DFT results

crystal & symmetry & theory & result \\
\hline
RhPd15Cu4 & P4/mmm & r2SCAN meta-GGA & E_f -0.03 eV atom⁻¹ \\
RaYb2Mn2O7 & I4/mmm & HSE06 hybrid DFT & calculated Eg 0.00 eV \\
Sc(OH)I2·5H2O & P-1 & r2SCAN+rVV10 & average Bader volume of Sc 8.5 Å3; average Bader volume of O 17.7 Å3; average Bader volume of H 2.4 Å3; average Bader volume of I 52.8 Å3 \\
Rb2LiFeCl6 & Fm-3m & HSE06 hybrid DFT & magnitude of the largest Fe magnetic moment within atomic spheres 4.13 Bohr magnetons \\